DFT results

1. YNiIn (C2/m): r2SCAN+rVV10 density of states within about 0.2 eV of the Fermi energy 0.608 states/eV per atom
2. Ga$_{4}$PBi$_{3}$ (P-43m), on the lattice of Ga4AsBi3: TASK density of states within about 0.2 eV of the Fermi energy 0.018 states/eV per atom
3. LaYMgAl (P4mm), on the lattice of LaYAgAl: r²SCAN density of states within about 0.2 eV of the Fermi energy 0.709 states/eV per atom
4. HfTaSnSe$_{6}$ (Cm): LDA density of states within about 0.2 eV of the Fermi energy 0.270 states/eV per atom
5. Y4AlBi5 (I4/m, #87): PBEsol density of states within about 0.2 eV of the Fermi energy 0.403 states/eV per atom
6. YbFeIn$_{5}$ (P4/mmm): SCAN+rVV10 (remark: not the ground state; 4f moments left out) density of states within about 0.2 eV of the Fermi energy 0.402 states/eV per atom, spin polarization around the Fermi energy -20.11 %, max. atomic spin moment m$_{s}$ 2.137 μB
7. Ta4C3P (R-3m): r2SCAN+SOC density of states within about 0.2 eV of the Fermi energy 0.370 states/eV per atom
8. Pd2AgSn (P4/mmm), on the lattice of Pd2CuSn: PBEsol density of states within about 0.2 eV of the Fermi energy 0.418 states/eV per atom, average band velocity magnitude at E$_{F}$ 6.558 10⁵ m/s, polycrystalline shear modulus in the Voigt-Reuss-Hill approximation 65.35 GPa, E$_{Hill}$ 179.3 GPa, C$_{11}$ 291.0 GPa, C$_{12}$ 196.3 GPa
9. W2Ir3Pt3 (P-6m2), on the lattice of W2Ir3Co3: r²SCAN density of states within about 0.2 eV of the Fermi energy 0.707 states/eV per atom
10. Cu3Au-type PtCu$_{3}$, -3% uniaxial strain along [110]: PBEsol density of states within about 0.2 eV of the Fermi energy 0.464 states/eV per atom, E$_{strain}$ 6.978 meV atom⁻¹, uniaxial stress (tension positive) -6.435 GPa
11. PtCu$_{3}$Al$_{6}$ (P3m1): LDA density of states within about 0.2 eV of the Fermi energy 0.292 states/eV per atom
12. Sc$_{5}$Ta$_{4}$S (I4/mmm): HSE06 (remark: doubtful) density of states within about 0.2 eV of the Fermi energy 0.582 states/eV per atom
13. CrSi (P2$_{1}$3), -4.5% uniaxial strain along [110], other dimensions held: LDA density of states within about 0.2 eV of the Fermi energy 1.009 states/eV per atom
14. NiAs-type NbS (P63/mmc), -1.5% uniaxial strain along [1-100]: r²SCAN density of states within about 0.2 eV of the Fermi energy 0.653 states/eV per atom, average band velocity magnitude at E$_{F}$ 5.384 10⁵ m/s, E$_{strain}$ 1.845 meV atom⁻¹, uniaxial stress (tension positive) -2.597 GPa
15. Au2CuGa (P4/mmm), on the lattice of Pt2CuGa: PBEsol density of states within about 0.2 eV of the Fermi energy 0.290 states/eV per atom, average band velocity magnitude at E$_{F}$ 10.69 10⁵ m/s
16. Sc$_{4}$AuAg$_{2}$Al (R-3m), on the lattice of Sc4AuAg2In: r²SCAN density of states within about 0.2 eV of the Fermi energy 0.735 states/eV per atom, polycrystalline shear modulus in the Voigt-Reuss-Hill approximation 33.58 GPa, E$_{Hill}$ 88.46 GPa, C$_{11}$ 134.3 GPa, C$_{12}$ 60.98 GPa, C$_{13}$ 45.21 GPa
17. Ca$_{3}$ScAu$_{4}$ (P4/mmm), -1.5% biaxial strain in the (001) plane: vdW-DF-cx density of states within about 0.2 eV of the Fermi energy 0.716 states/eV per atom
18. BaCoGa6 (P4/mmm): PBEsol density of states within about 0.2 eV of the Fermi energy 0.444 states/eV per atom
19. TaCo$_{4}$Si$_{5}$ (P4/mmm), on the lattice of TaCo4Al5: HISS density of states within about 0.2 eV of the Fermi energy 0.194 states/eV per atom, spin polarization around the Fermi energy 38.81 %, max. atomic spin moment m$_{s}$ 1.215 μB
20. Ti$_{3}$Ru$_{5}$ (Cmmm): LDA density of states within about 0.2 eV of the Fermi energy 1.025 states/eV per atom
21. Mn$_{5}$Ir (Amm2): LAK density of states within about 0.2 eV of the Fermi energy 1.108 states/eV per atom
22. MnAgTl$_{2}$Te$_{4}$ (I-42m): r²SCAN density of states within about 0.2 eV of the Fermi energy 0.368 states/eV per atom, spin polarization around the Fermi energy -60.74 %, polycrystalline shear modulus in the Voigt-Reuss-Hill approximation 8.30 GPa, E$_{Hill}$ 22.96 GPa, C$_{11}$ 43.38 GPa, C$_{12}$ 28.76 GPa
23. AuMgBi (P3m1): OFR2 density of states within about 0.2 eV of the Fermi energy 0.389 states/eV per atom, average band velocity magnitude at E$_{F}$ 8.433 10⁵ m/s
24. PdIn$_{2}$F$_{5}$ (P4/mmm): WC density of states within about 0.2 eV of the Fermi energy 0.066 states/eV per atom